## Mg4HgPbSe4Te2 in #8
r2SCAN results
mean bond length at the Pb site for 5-fold coordination: 3.219 angstrom
mean bond length at the Hg site for 5-fold coordination: 3.094 angstrom